Computed values

PBEsol predicts that GeSi3 (space group R-3, #148) (+0.5% biaxial strain in the (0001) plane) has an average DOS within approximately ±0.2 eV of the Fermi level of 0.144 states/eV per atom, an energy relative to the unstrained structure of 0.513 meV/atom and an average in-plane stress (σ_xx + σ_yy)/2 (tensile > 0) of 0.868 GPa.
PBEsol gives Mg2OsRuO8 (space group P2, #3) a net spin moment of 0.11 Bohr magnetons per atom.
SevenNet-l3i5 (machine-learned potential) predicts that Zn4SSe2Te (space group P4/mmm, #123) has a formation enthalpy of -0.36 eV/atom.
r2SCAN+SOC predicts that Sn2PbSi (space group I-42d, #122) (-1% uniaxial strain along [110]) has an average DOS within approximately ±0.2 eV of the Fermi level of 0.052 states/eV per atom.